r²SCAN+U predicts that CuPtSbO6 (C2/c) has a 5p orbital population per Sb atom (occupied states) of 1.0, a band center ε_5p − E$_{VBM}$ of occupied Sb states of -5.39 eV, a 2p orbital population per O atom (occupied states) of 4.9 and a band center ε_2p − E$_{VBM}$ of occupied O states of -3.52 eV.
r2SCAN meta-GGA predicts that Y3IrAgAuIn3 (P-6) has a 5d orbital population per Au atom (occupied states) of 9.6, an occupied Au 5d band center relative to the Fermi level of -4.89 eV, a 5s orbital population per In atom (occupied states) of 1.2, an occupied In 5s band center relative to the Fermi level of -5.92 eV, a 5p orbital population per In atom (occupied states) of 2.4 and an occupied In 5p band center relative to the Fermi level of -2.53 eV.
r²SCAN+rVV10 gives KYPo2 (R-3m) a 3p orbital population per K atom (occupied states) of 6.0, a band center ε_3p − E$_{VBM}$ of occupied K states of -14.24 eV, a 4d orbital population per Y atom (occupied states) of 1.8, a band center ε_4d − E$_{VBM}$ of occupied Y states of -2.16 eV, a 6p orbital population per Po atom (occupied states) of 4.8 and a band center ε_6p − E$_{VBM}$ of occupied Po states of -1.82 eV.
r2SCAN meta-GGA predicts that CuAg$_{2}$ (#139) has a 3d orbital population per Cu atom (occupied states) of 9.8, an occupied Cu 3d band center relative to the Fermi level of -2.86 eV, a 4d orbital population per Ag atom (occupied states) of 9.9 and an occupied Ag 4d band center relative to the Fermi level of -4.82 eV.
r2SCAN meta-GGA predicts that LaYGaAl (#38) has a 5d orbital population per La atom (occupied states) of 2.2, an occupied La 5d band center relative to the Fermi level of -1.43 eV, a 4f orbital population per La atom (occupied states) of 0.1, an occupied La 4f band center relative to the Fermi level of -0.93 eV, a 4d orbital population per Y atom (occupied states) of 1.8 and an occupied Y 4d band center relative to the Fermi level of -1.32 eV.
r²SCAN+rVV10 predicts that C5H5AgN2O4 (C2/c) has a 4d orbital population per Ag atom (occupied states) of 9.9, a band center ε_4d − E$_{VBM}$ of occupied Ag states of -1.76 eV, a 2p orbital population per C atom (occupied states) of 2.7, a band center ε_2p − E$_{VBM}$ of occupied C states of -5.70 eV, a 2p orbital population per O atom (occupied states) of 4.6 and a band center ε_2p − E$_{VBM}$ of occupied O states of -4.10 eV.
r²SCAN+rVV10 predicts that Fr$_{2}$GeSe$_{3}$ (#12) has a 4s orbital population per Ge atom (occupied states) of 1.3, a band center ε_4s − E$_{VBM}$ of occupied Ge states of -9.12 eV, a 4p orbital population per Ge atom (occupied states) of 2.3, a 4p orbital population per Se atom (occupied states) of 4.8 and a band center ε_4p − E$_{VBM}$ of occupied Se states of -1.34 eV.
r²SCAN+rVV10 gives In$_{4}$Ga$_{2}$Bi$_{3}$ (#2) a 5s orbital population per In atom (occupied states) of 1.4, an occupied In 5s band center relative to the Fermi level of -4.53 eV, a 5p orbital population per In atom (occupied states) of 1.6, a 4s orbital population per Ga atom (occupied states) of 1.5, an occupied Ga 4s band center relative to the Fermi level of -5.31 eV and a 4p orbital population per Ga atom (occupied states) of 1.8.
r2SCAN meta-GGA predicts that Ti$_{2}$Pt$_{9}$Ga (#123) has a 3d orbital population per Ti atom (occupied states) of 2.7, an occupied Ti 3d band center relative to the Fermi level of -3.27 eV, a 5d orbital population per Pt atom (occupied states) of 8.9, an occupied Pt 5d band center relative to the Fermi level of -3.82 eV, a 4s orbital population per Ga atom (occupied states) of 1.3 and an occupied Ga 4s band center relative to the Fermi level of -7.07 eV.
r2SCAN meta-GGA gives GdY2Rh2PdTl3 (Amm2) a 4d orbital population per Rh atom (occupied states) of 8.5, an occupied Rh 4d band center relative to the Fermi level of -2.11 eV, a 4d orbital population per Pd atom (occupied states) of 9.2, an occupied Pd 4d band center relative to the Fermi level of -3.16 eV, a 6s orbital population per Tl atom (occupied states) of 1.3 and an occupied Tl 6s band center relative to the Fermi level of -7.15 eV.
r2SCAN meta-GGA gives Y$_{2}$Ir$_{5}$GaB$_{2}$ (#127) a 4d orbital population per Y atom (occupied states) of 2.2, an occupied Y 4d band center relative to the Fermi level of -3.60 eV, a 5d orbital population per Ir atom (occupied states) of 7.9, an occupied Ir 5d band center relative to the Fermi level of -3.36 eV, a 4s orbital population per Ga atom (occupied states) of 1.1 and an occupied Ga 4s band center relative to the Fermi level of -7.62 eV.
r2SCAN meta-GGA predicts that GdTc$_{2}$P$_{2}$ (#139) has a 5d orbital population per Gd atom (occupied states) of 2.1, an occupied Gd 5d band center relative to the Fermi level of -2.93 eV, a 4f orbital population per Gd atom (occupied states) of 7.1, an occupied Gd 4f band center relative to the Fermi level of -5.28 eV, a 4d orbital population per Tc atom (occupied states) of 6.4 and an occupied Tc 4d band center relative to the Fermi level of -2.54 eV.